A neutral Pb vacancy in galena (PbS) (Fm-3m) (32-atom cell, Pb-rich) was studied in DFT-r2SCAN, where its formation enthalpy equals 2.7 eV. Within WC, a neutral B vacancy (next to 5 B and 1 P) in B6P (R-3m) (28-atom cell, P-rich) (remark: doubtful: it includes the strain energy of another functional's geometry) is found to have a formation enthalpy of 4.6 eV.